ZnAlAsTe [R3m], temperature: 300
functional: Boltzmann equation in r2SCAN+rVV10
average κ_lat (r2SCAN+vdW, 300 K): 22.8 W/(m·K)
minimum over directions of the lattice thermal conductivity κ_l at 300 K from r2SCAN Boltzmann transport: 19.44 W/(m·K)
κ_L anisotropy (max/min) at 300 K from the r²SCAN phonon BTE: 1.26
mean relative phonon linewidth at 300 K (BTE, r2SCAN): 0.68 %
wave-like tunneling fraction of the lattice thermal conductivity at 300 K from the Boltzmann transport equation with r2SCAN: 0.28 %

intermetallic Pd5Zn2In2 [P-3m1], (0001)-oriented surface
functional: r2SCAN meta-GGA
electron work function: 4.43 eV

yttrium platinum antimonide (YPtSb) [F-43m], temperature: 300
functional: r2SCAN meta-GGA
lattice thermal conductivity along the most conductive direction at 300 K (BTE, r2SCAN): 4.18 W/(m·K)
mean κ_lat at 300 K with no phonon–isotope scattering (r2SCAN phonon BTE): 4.20 W/(m·K)
four-phonon contribution to the total scattering rate of heat-carrying phonons at 300 K (BTE, r2SCAN): 6.7 %
MFP below which phonons contribute 50% of κ_lat at 300 K (r²SCAN, BTE): 33.1 nm
BTE-calculated LTC along the a axis at 300 K using r2SCAN: 4.18 W/(m·K)
κ_L along b at 300 K (r2SCAN, phonon BTE): 4.18 W/(m·K)

sodium praseodymium tin sulfide (NaPrSnS3) [P3m1]
functional: at 0 K, r2SCAN+rVV10
maximum clamped Pockels coefficient r^S: 9.86 pm/V
maximum clamped electro-optic figure of merit n³r: 157.2 pm/V
maximum clamped electro-optic figure of merit n³r/ε (ε along the field): 8.45 pm/V

ordered Hf0.5Ti0.5N [I41/amd]
functional: DFT (PBEsol)
heat of formation: -1.87 eV atom⁻¹

V2SiO4 [Fd-3m], (1 0 0)-oriented surface
functional: r2SCAN+U
surface energy: 1.77 J/m²

magnesium cobalt manganese oxide (MgCo2MnO6) [R3]
functional: r2SCAN+U
energy of the lowest non-ferromagnetic order relative to the ferromagnetic state: -8 meV per magnetic atom

MnSb2S4 [R-3m]
functional: r2SCAN+rVV10
compression modulus: 41 GPa

scandium hafnium nitride (ScHf4N4) [I4/m]
functional: the Boltzmann equation for a metal (r2SCAN, scaled by Ziman's formula, with PBEsol's spin-orbit correction)
ρ_ph(77 K) from Ziman's formula (r2SCAN, with any SOC correction): 3.48 uOhm cm

potassium magnesium telluride (K2MgTe2) [Ibam]
functional: HSE06 hybrid DFT
calculated bandgap energy: 3.26 eV

Li6MgU2O7N2 [C2/m]
functional: HSE06 hybrid DFT
calculated minimum direct energy gap: 3.07 eV

HfCaSi2O7 [C2]
functional: r2SCAN meta-GGA
V/N: 12.3 Å³ per atom

IrGeAs [Pmn21]
functional: r2SCAN+rVV10
heat of formation: -0.41 eV atom⁻¹

β-GaSe, carriers: holes
functional: PBEsol, with the gap widened to HSE06's
high-frequency dielectric constant with the band gap corrected to the HSE06 value: 6.6
static dielectric constant ε_0 with a scissor correction to the HSE06 gap: 8.8

palladium telluride (Pd5Te4) [Pmm2], wavelength: 633, thickness: 10
functional: r2SCAN meta-GGA
lowest plasma energy E_p over electric-field directions: 2.80 eV
ratio of the two largest principal plasma energies (smaller/larger): 0.81
reflectance (633 nm): 58 %
negative of the ratio of the real to the imaginary part of the permittivity at 633 nm: 0.58
L*: 76
a* value: 3

tantalum molybdenum oxide (Ta2MoO6) [P42/mnm]
functional: HSE06 hybrid DFT
calculated minimum direct energy gap: 1.36 eV